Computed values

cubic La4Ge3 [I-43d] was studied in r2SCAN+rVV10, where its bulk modulus equals 54 GPa.

Within r²SCAN, monoclinic HfTi5C5 [C2/m] is found to have a bulk modulus of 220 GPa.